DFT results

Formula & Symmetry & Method & Average DOS within approximately ±0.2 eV of the Fermi level [states/eV per atom] & Average Fermi velocity [10⁵ m/s] \\
\hline
N1 Sn1 Ti2 & R-3m & DFT (PBEsol) & 0.706 & 3.819 \\